| formula | space group | system | theory | remark | result |
|---|---|---|---|---|---|
| Al3GePd4 | R3 | Ga_Ge center, 1 out of 4 | PBEsol | doubtful | electronic DOS in a window of about ±0.4 eV centered on the Fermi energy 0.172 states/eV per atom |
| HfZr4N5 | I4/m | neutral N interstitial, 30-atom cell | rev-vdW-DF2 | - | electronic DOS in a window of about ±0.4 eV centered on the Fermi energy 0.274 states/eV per atom |
| Si2TiZr | Pmc21 | V_Zr^0 center, calculated in a cell of 32 atoms | PBEsol | - | electronic DOS in a window of about ±0.4 eV centered on the Fermi energy 0.464 states/eV per atom |
| Mo3S8Ti | P-6m2 | V_S^0 center (site 4 of 4), calculated in a cell of 36 atoms | rev-vdW-DF2 | - | electronic DOS in a window of about ±0.4 eV centered on the Fermi energy 0.204 states/eV per atom |
| B2 AlSc | Pm-3m | - | r2SCAN | - | electronic DOS in a window of about ±0.4 eV centered on the Fermi energy 0.449 states/eV per atom |
| Sn4TiW | Fdd2 | - | revTPSS | - | electronic DOS in a window of about ±0.4 eV centered on the Fermi energy 0.564 states/eV per atom |
| AsPTa2 | Imm2 | V_As^0 center, calculated in a cell of 36 atoms | PBE | - | electronic DOS in a window of about ±0.4 eV centered on the Fermi energy 0.300 states/eV per atom |
| hexagonal close-packed Cd | - | Ag_Cd center, doped with 6.25% silver and biaxially strained by +2% in the (0001) plane | r2SCAN | - | electronic DOS in a window of about ±0.4 eV centered on the Fermi energy 0.307 states/eV per atom |
| C2Hf5N6Zr3 | Pm | - | r2SCAN | - | electronic DOS in a window of about ±0.4 eV centered on the Fermi energy 0.260 states/eV per atom; alloy formation enthalpy from the R-3m parent compounds Hf4CN3 and Zr4CN3 4.270 meV/atom |
| Ag5Pb2O6 | P-31m | Na substituting for Ag (3-fold site), 1 in 10 | rev-vdW-DF2 | - | electronic DOS in a window of about ±0.4 eV centered on the Fermi energy 0.109 states/eV per atom |
| half-Heusler MnNiSb | - | Ge_Sb center, 25% Ge substitution | r2SCAN | - | electronic DOS in a window of about ±0.4 eV centered on the Fermi energy 0.341 states/eV per atom; spin polarization around the Fermi energy 42.14 %; net spin magnetic moment per cell 15.45 Bohr magnetons; highest spin moment of any atom 3.926 Bohr magnetons |
| MoS6TaW | P3m1 | Te_S center (site 4 of 6), 1 out of 24 | r2SCAN+D3(BJ) | - | electronic DOS in a window of about ±0.4 eV centered on the Fermi energy 0.238 states/eV per atom |